compound; space group; case; functional; remark; pairing energy (isolated defects minus complex) for Sc_Ga^{0} + F_i^{-1} -> (Sc_Ga–F_i)^{-1} [eV]
wurtzite GaN; P63mc; Sc on Ga's site next to interstitial F; HSE06; "Sc_Ga–F_i can rearrange into a lower defect; F_i can rearrange into a lower defect"; 0.74